First-principles data

monoclinic In₃Ga₄AlSb₈ (Cm, No. 8), neutral Ga vacancy (site 4 of 4), 48-atom simulation cell
functional: DFT-r2SCAN
theoretical gap between the highest occupied and lowest unoccupied levels: 0.000 eV

Na5InO4 (Pmmn), (010) surface, 15.2 Å film
functional: DFT-HSE06
mean NN distance: 2.163 Å
slab thickness d between the centres of the outermost atoms: 14.64 Å
min. internuclear distance: 2.032 Å

orthorhombic RbICl (Cmcm, No. 63)
functional: DFT-PBEsol
volume: 42.5 Å³/atom

rhombohedral InTe (R3̄m, No. 166), two-dimensional crystal, thickness of 3 layers
functional: rVV10
directionally averaged hole effective mass (harmonic mean): 0.862 mₑ

tetragonal Hf₃TaFe₄ (P4/mmm, No. 123), neutral Hf vacancy (site 2 of 2), 32-atom simulation cell
functional: TM
remark: doubtful
near-Fermi-level density of states (DOS, window half-width ≈ 0.4 eV): 0.566 states/eV per atom
maximum atom-resolved spin moment: 0.741 μB

Mo6Cr7 (R-3m), (10-11) surface, 12.3 Å film
functional: DFT (LDA)
remark: doubtful: it includes the strain energy of another functional's geometry
surface formation energy: 3.59 J/m^2

Ag₂RuBr₆, two-dimensional crystal
functional: HSE12s
valence band maximum below the vacuum level: 6.95 eV

NbPdZn₂, (110)-oriented slab, thickness: approx. 8 Å, indexing: ordered cell
functional: DFT-HSE06
near-Fermi-level density of states (DOS, window half-width ≈ 0.2 eV): 0.500 states/eV per atom

tetragonal WIr₅Al₄ (P4/mmm, No. 123), (101) face, 11.4 Å thick
functional: optB88-vdW
remark: doubtful: it includes the strain energy of another functional's geometry
surface formation energy: 2.80 J/m^2

Cs4HClBr2 (P2/m), neutral Br-on-Cl antisite, 32-atom cell, from the pure elements
functional: SG4
remark: doubtful: it includes the strain energy of another functional's geometry
E_form: 0.25 eV

orthorhombic Ba₂GaAsP (Pmmn, No. 59), (100) face, 6.4 Å thick
functional: DFT-PBEsol
theoretical energy gap: 0.00 eV

orthorhombic ZrTiNi₂Si₂ (Amm2, No. 38)
functional: DFT-r2SCAN
near-Fermi-level density of states (DOS, window half-width ≈ 0.4 eV): 0.599 states/eV per atom

Sn4SbP2 (R-3m)
functional: DFT-r2SCAN
bulk modulus K: 52 GPa

CuNb₂O₆, (100)-oriented slab, thickness: approx. 11 Å, indexing: ordered cell
functional: DFT-r2SCAN
remark: not the ground state
magnetization M: 0.11 μ_B/atom

hexagonal Nb₂Mn₃Ir (P6₃/mmc, No. 194), neutral Ir-on-Mn antisite defect, 36-atom cell, chemical potentials of the pure elements
functional: MACE-MPA-0+D3(BJ) (machine-learned potential)
E_form: -0.31 eV

orthorhombic WMo₃Se₄Te₄ (Pmm2, No. 25), neutral Se vacancy (next to 2 Mo and 1 W), 24-atom simulation cell
functional: DFT-r2SCAN
theoretical max. energy gap near EF: 0.328 eV
theoretical gap between the highest occupied and lowest unoccupied levels: 0.328 eV